First-principles data

Ta2Cr2O11 (No. 166), 2D slab, 1L; r2SCAN+D3(BJ); ionization potential: 8.72 eV
Ag2Cr2SiS6 (No. 12), P atom occupying a S lattice site (P_S) (3-fold site), site fraction 1/18; SCAN+rVV10 (remark: not the ground state); net spin magnetisation per cell: 17 Bohr magnetons; maximum local spin moment: 2.935 Bohr magnetons